Calculated properties

* borosilicate glass B-O scission by HF (aqueous, cluster model B(OH)2-OSi(OH)3), 4 further explicit waters, etchant at 1 mol/L, associative path: r2SCAN-D4/SMD//B3LYP-D4 (remark: this method missed its lab check) maximum Gibbs energy rise from the reactants or any minimum to a later transition state at 25 °C 38.7 kJ mol⁻¹, log10 of the Eyring rate constant per bond (s⁻¹) at 25 °C and 1 M etchant 6.0
* monoclinic ZrO2 [P21/c], Si on Zr's site next to interstitial O, charge -2, at a 3-fold site of O, C1 symmetry, local vibrational mode: the highest of 3, mainly a stretch of O-Si: RPBE at r2SCAN's lattice (remark: its lab check passed, but had no case like this) harmonic mode frequency ω (72-site supercell, Brillouin zone sampled at one point) 968 1/cm